{"compound": "β-Ga₂O₃", "space_group": "C2/m, #12", "system": "Ca_Ga-In_Ga, charge +1, spin 1, on the Ga site with 6 O at a mean 2.00 Å and the Ga site with 6 O at a mean 2.00 Å, about C1 symmetry, nucleus: Ga with 4 O at 1.80 to 1.90 Å, 3.88 Å from the atom with the most spin", "method": "DFT-HSE06", "⁶⁹Ga quadrupole coupling constant [MHz]": 34.3, "asymmetry of the EFG tensor": 0.34, "local spin population from Voronoi analysis [electrons]": -0.005, "s-orbital spin population in the atom's PAW sphere [electrons]": -0.004, "p-projected spin magnetization within the atom's PAW sphere [electrons]": -0.009, "integrated d spin density inside the atomic PAW sphere [electrons]": 0.006}
{"compound": "wurtzite GaN", "space_group": "P63mc", "system": "Ge on Ga's site next to a vacancy of N, charge +1, spin 1/2, about C3v symmetry, nucleus: Ga with 3 N at 1.94 Å, 3.19 Å from the atom with the most spin, mean of 3 alike", "method": "DFT-HSE06", "⁶⁹Ga quadrupole coupling constant [MHz]": 45.1, "asymmetry of the EFG tensor": 0.16, "local spin population from Voronoi analysis [electrons]": 0.090, "s-orbital spin population in the atom's PAW sphere [electrons]": 0.014, "p-projected spin magnetization within the atom's PAW sphere [electrons]": 0.024, "integrated d spin density inside the atomic PAW sphere [electrons]": 0.006}